Simulation summary

aqueous Si-Ge scission with F⁻ as the etching species (SiH(GeH3)(SiH3)-GeH3 cluster for SiGe), associative alternative to the lowest reaction path identified, at 1 M etchant with 3 more explicit waters; r²SCAN-D4/SMD//B3LYP-D4 (remark: this method missed its lab check; rough, as a constrained structure stands in for a saddle; ωB97M-V's barriers for Ge and SiGe are far above those from measured etch rates); maximum Gibbs energy rise from the reactants or any minimum to a later transition state at 25 °C: 94.1 kJ mol⁻¹
gaseous YH(OEt)2, name: diethoxohydridoyttrium; binary-encounter-Bethe (BEB) theory on Hartree-Fock orbitals with an ωB97M-V threshold (remark: not checked against measurements; Hartree-Fock's electronic state may differ from DFT's); peak total electron-impact ionisation cross-section: 18.3 Å²; E(σ_max) for electron-impact ionization: 78 eV
CoSi2 (cobalt silicide) [Fm-3m], point defect Al_i; RPBE + defect scattering theory (remark: not checked against measurements; may not be converged with the cell's size); residual resistivity per atomic percent in the dilute limit: 2.31 μΩ cm per at.%
amorphous 3:1:2 indium-gallium-zinc oxide, O atom (bonded to 2 In and 1 Ga; 3.73 Å from the defect) at an O vacancy (charge +2; the missing O was bonded to 3 In; nearest metals In at 2.1 Å, In at 2.2 Å, In at 2.6 Å, In at 2.7 Å and Zn at 3.6 Å); HSE06 on r²SCAN geometries (remark: such values missed their lab check; a learned potential made the glass); nuclear quadrupole coupling constant C_Q of ¹⁷O: 5.04 MHz
low-cristobalite SiO2(101) with 4.9 single silanol groups per square nanometre, reaction O-AlEt2* + NH3 → O-AlEt(NH2)* + C2H6 (co-reactant's ligand exchange; following O-H* + AlEt3 → O-AlEt2* + C2H6; the grafted Al is bonded to one O and one OH of the surface), periodic surface cell, 1.63 nm²; transition-state theory on RPBE//r²SCAN+rVV10 (remark: r2SCAN+rVV10 missed its lab check on barriers); base-10 logarithm of the rate constant (s⁻¹) at 400 °C, with the adsorbed state as the initial state: 6.0
rutile SnO2 [P42/mnm], point defect Ag_i; r2SCAN; Bader charge on Ag for defect charge state q = +3: 1.10 e; Bader charge on Ag for defect charge state q = +2: 0.86 e; Bader charge on Ag for defect charge state q = +1: 0.50 e
CH3N(CH3)CH2CN(CH3)CH3* dissociation into CH3N(CH3)CH2C* and N(CH3)2* on the Al/Ni-terminated NiAl(110) surface; r²SCAN+rVV10//rev-vdW-DF2 (remark: the same calculation in rev-vdW-DF2 missed its lab check); activation energy (Ea) relative to the adsorbed reactant state: 0.60 eV
3C-SiC [F-43m], Cu on C's site, in the growth that favours it most, with chemical potentials relative to the elements of -0.1 eV for Cu and -0.59 eV for C; r²SCAN with HSE06 band edges (remark: not checked against measurements); formation energy in the +2 charge state with the Fermi level at the valence band maximum: 2.78 eV; formation energy in the -1 charge state with the Fermi level at the valence band maximum: 8.64 eV; ΔHf (EF = E_VBM + Eg/2): 5.01 eV
pseudomorphic Pd/Ti(0001); r²SCAN+rVV10 (remark: this method missed its lab check on wetting; the slab's magnetism may be an artefact); cohesive energy per atom of the first monolayer on the substrate, including film–substrate bonding, vs. free atoms (positive = bound): 5.62 eV; burial energy per atom of the first monolayer, below the substrate's top layer: 0.52 eV
Si4O5N2/Si(001), Si dangling bond (backed by three Si, a model of the Pb1 centre) with added O near the interface, at a depth of 1.1 Å in the Si from interface 2; HISS (remark: one site in one model; shallow levels aren't counted; a lower structure may be missing; the passivant also bonds to other atoms; a nearby site is lower; a lower state of another sort isn't counted; includes a wider rearrangement of the stack); stable charge state at the Si VBM: 1 e; stable charge state at the Si CBM: -1 e
a-Al2O3 (7.2 OH/nm²), reaction SiMe3(NEt2) → SiMe3* + NEt2* (SiMe3(NEt2) = (diethylamino)trimethylsilane), surface cell area 1.11 nm², p = 10 Pa; transition-state theory on r²SCAN+rVV10 (remark: this method missed its lab check on sticking probabilities; one patch of a glass that a learned potential made; the product can fall back, so it assumes a further step that takes 1 s; the slab has a lower form; with estimated vibrations); log10 of the site-normalized net reaction rate in s⁻¹ at 150 °C, with competing channels neglected: -9.8; log10 of the site-normalized net reaction rate in s⁻¹ at 250 °C, with competing channels neglected: -8.9; log10 of the site-normalized net reaction rate in s⁻¹ at 350 °C, with competing channels neglected: -9.8; log10 of the site-normalized net reaction rate in s⁻¹ at 450 °C, with competing channels neglected: -10.8
the Al vacancy on Al-terminated D022 Al3Hf(001), top atoms shifted to the lowest form found in the cut's own cell; r2SCAN (remark: not checked against measurements); effective formation energy at 300 °C relative to the stoichiometric bulk crystal: 0.19 eV
gas-phase dissociative ionization e⁻ + Si(vinyl)2 → Si(vinyl)⁺ + C2H3 + 2 e⁻; B2GP-PLYP-D3(BJ)//ωB97X-D3(BJ) (remark: not checked against measurements); Eth (thermochemical, 0 K): 10.39 eV
diamond-cubic Ge [Fd-3m], Cl on Ge's site; HSE06; dNN(Cl–Ge) at q = +1: 2.50 Å; off-center distance of the Cl dopant, charge state +1: 0.49 Å; dNN(Cl–Ge) at q = 0: 2.54 Å; off-center distance of the Cl dopant, charge state 0: 0.97 Å; dNN(Cl–Ge) at q = -1: 2.38 Å; off-center distance of the Cl dopant, charge state -1: 1.43 Å
SiH2Cl2 on the unpassivated (10-10) face of wurtzite ZnO, molecularly adsorbed at 0.75 per nm²; RPBE-D3//r²SCAN+rVV10 (remark: not checked against measurements; partly dissociated, with a bond stretched by over 18%; a bond of the surface opens); adsorption energy (negative if bound): -2.41 eV
bulk InAs (F-43m) in which 3.12% of the arsenic sites are occupied by tellurium (impurity density 5.6×10²⁰ cm⁻³), without spin-orbit coupling, r2SCAN+rVV10 cell size and shape kept as before doping, periodically spaced neutral dopants; r2SCAN (remark: not checked against measurements; the sampled k-points may miss some valleys); EF relative to the CB edge (undoped host, equal number of excess electrons, jellium countercharge): 1.312 eV
aqueous conversion of [Mg(C2H6O7P2)(H2O)4] (octahedral, singlet, ligand bound by 2 phosphoryl O, protonated at alcohol O and phosphoryl O ×2) to [Mg(C2H6O7P2)(H2O)5] (octahedral, singlet, ligand bound by 1 phosphoryl O, protonated at alcohol O and phosphoryl O ×2), balanced by liquid water; ligand, in any protonation state: 1-hydroxyethane-1,1-diphosphonate; r²SCAN-D4/SMD//B3LYP-D4 with no outer waters (remark: not checked against measurements); standard free energy change ΔG° at 25 °C: -1.2 kJ mol⁻¹
amorphous 4:2:3 indium-gallium-zinc oxide, 96 O atoms, defect-free, melt-quenched sample 3; r2SCAN (remark: not checked against measurements; a learned potential made the glass); standard deviation of per-atom O 1s binding-energy shifts in the initial-state approximation: 0.37 eV; lowest initial-state O 1s BE shift relative to the site average: -0.76 eV; highest O 1s binding energy shift from the atoms' average in the initial-state approximation: 1.06 eV
gaseous RhMe⁺, doublet, cation of: methylrhodium; ωB97X-D3(BJ); Rh–C interatomic distance: 1.983 Å
amorphous 1:2:1 indium-gallium-zinc oxide, Zn atom (neighbours O at 1.92, 1.94, 1.97 and 2.02 Å; nearest metal Zn at 2.93 Å; 4.67 Å from the defect) at an O vacancy (charge +1; the missing O was bonded to 3 Ga; nearest metals Ga at 1.7 Å, Ga at 2.7 Å, Ga at 3.2 Å, Zn at 3.3 Å and Zn at 3.4 Å); LAK on r²SCAN geometries (remark: not checked against measurements; a learned potential made the glass; the isotropic part lacks core polarization; this form is never the stable one in HSE06); isotropic part of the ⁶⁷Zn hyperfine interaction: 14.7 MHz; principal ⁶⁷Zn HFCC (smallest in magnitude): 14.0 MHz; ⁶⁷Zn hyperfine tensor eigenvalue of second-largest magnitude: 14.1 MHz; largest-magnitude principal value of the ⁶⁷Zn hyperfine tensor: 16.1 MHz
an extra Al atom in amorphous Nb2O5, charge +3, Fermi level at mid-gap, mean over cells' lowest sites; DD-PBE0 on r²SCAN geometries (remark: not checked against measurements; a learned potential made the glass); formation energy with μ_Al set to the energy of an isolated Al atom: -10.48 eV
the gas-phase dissociative ionization e⁻ + SiFClBr → SiClBr⁺ + F + 2 e⁻; PBE0-D3(BJ)//ωB97X-D3(BJ) (remark: not checked against measurements); Eth (thermochemical, 0 K): 13.91 eV
monoclinic ZrO2 [P21/c], C_O–Ge_Zr center, charge state +2, at the O site coordinated by 3 Zr at 2.05–2.16 Å; r2SCAN (remark: such values missed their lab check, which had only other elements); ΔEB(Zr 3d) w.r.t. perfect bulk (initial-state approx., 1 atom, 3.1 Å from defect center): 0.30 eV; ΔEB(Zr 3d) w.r.t. perfect bulk (initial-state approx., 1 atom, 3.3 Å from defect center): 0.47 eV; ΔEB(Zr 3d) w.r.t. perfect bulk (initial-state approx., 1 atom, 3.4 Å from defect center): 0.49 eV
single gas-phase pair of neutral Zn and Ru atoms, lowest state found, head-on (180° c.m. scattering), c.m. energies; scalar-relativistic PBE0 (remark: not checked against measurements); r_min at 1 eV: 1.967 Å; r_min at 3 eV: 1.807 Å; r_min at 10 eV: 1.578 Å; r_min at 30 eV: 1.335 Å; r_min at 100 eV: 1.064 Å; r_min at 300 eV: 0.829 Å
gas-phase dissociation Et2O → OEt + C2H5, parent molecule: diethyl ether; PBE0-D3(BJ)//ωB97X-D3(BJ) (remark: not checked against measurements; a structure keeps a stray imaginary mode); bond dissociation energy (BDE) at 0 K: 3.36 eV
Si-N bond breaking by H3PO4(aq) in SiCN modeled as a Si(OH)3-NHSi(CH3)3 cluster, 3 additional explicit water molecules, 1 M etchant, associative mechanism; ωB97M-V/SMD//B3LYP-D4 (remark: this method missed its lab check; ωB97M-V's Si-N barriers are far below those from measured etch rates); gas-phase electronic contribution to the activation free energy at 25 °C: 81.8 kJ mol⁻¹; implicit solvation contribution to the free energy barrier at 25 °C: -53.4 kJ mol⁻¹; ΔZPE‡ at 25 °C: -5.7 kJ mol⁻¹; thermal contribution to the activation enthalpy (excluding zero-point energy) at 25 °C: -0.5 kJ mol⁻¹; entropic contribution (−TΔS‡) to the Gibbs free energy of activation at 25 °C: -0.4 kJ mol⁻¹
gaseous W(NH2)2, name: diamidotungsten; r²SCAN-D4//ωB97X-D3(BJ) (remark: the singlet is spin-contaminated, so the true gap may differ much; a ground state's spin is unsure); spin-splitting energy E_singlet − E_quintet (no ZPE): 0.32 eV
P21/c monoclinic phase of ZrO2 with Al dopants at 6.25% of cation sites and charge-neutralizing O vacancies at 1.56% of sites, σ = 0, single SQS configuration, Zr30Al2O63; r2SCAN; mean static relative permittivity at constant strain: 19.3; ε_min^S (static, smallest principal value): 16.3; intermediate principal value of the clamped static dielectric tensor: 19.8; largest principal static relative permittivity ε^S: 21.8
rock-salt Al0.67Sc0.33N doped with 4.17 at.% Y (cation basis), σ = 0, single SQS configuration, Al30Sc16Y2N48; PBEsol (remark: the same calculation in r2SCAN+rVV10 missed its lab check); ΔE vs. wurtzite (B4): 56.2 meV per formula unit
Al-O bond breaking by H3PO4(aq) in Al2O3 modeled as an AlF2(H2O)-OAl(OH)2(H2O) cluster, plus 3 explicit H2O, etchant conc. 1 M, route beginning with attachment of the incoming group to the metal; ωB97M-V/SMD//B3LYP-D4 (remark: this method missed its lab check; includes the metal's uptake of water; the metal may hold too few waters; forms with a further bridge, which can be much lower, were left out); Gibbs free energy of the reactant complex relative to the separated reactants at 25 °C: -11.1 kJ mol⁻¹; Gibbs free energy change at 25 °C from the separated reactants to transition state 1 (Al-O bond-forming step): 0.4 kJ mol⁻¹; relative Gibbs energy ΔG of the intermediate (bond uncleaved, incoming non-water group bound to the metal, 25 °C, separated reactants as zero): -44.7 kJ mol⁻¹; ΔG of TS2 vs. separated reactants (Al–O cleavage, 25 °C): -9.4 kJ mol⁻¹; ΔG(separated reactants → product complex) at 25 °C: -30.1 kJ mol⁻¹
silicon (100) surface in the 2×1 reconstruction with one hydrogen atom bonded to each dimer atom, S atom (in ClOS; bonded to O and Cl) of reacted SOCl2 (split into ClOS (on Si) and Cl (on Si)), adsorbate coverage of 0.85 per nm²; HSE06 ΔSCF on r²SCAN+rVV10 geometries (remark: its lab check passed, but had no case like this; other products may be lower; less sure, as electrons probably drifted into a level that the hole pulls down); S 2p3/2 XPS peak position on a binding-energy scale zeroed at the adsorbate-free surface's vacuum level and calibrated with one measured line: 169.51 eV
amorphous In-Ga-Zn oxide (In:Ga:Zn = 5:1:3), O atom (bonded to 4 In at 2.09 to 2.26 Å), defect-free, quenched sample 1; r²SCAN with semicore states (remark: such values missed their lab check; a learned potential made the glass); nuclear quadrupole coupling constant C_Q of ¹⁷O: -2.16 MHz